Simulation summary

[r²SCAN] Al at the Σ5 (210)[001] symmetric tilt grain boundary in fcc Rh, substituting for Rh 3.6 Å from the boundary plane, one solute atom per 0.81 nm² (remark: this method missed its lab check): segregation energy ΔE_seg from a bulk Rh substitutional site (negative if bound) = -0.03 eV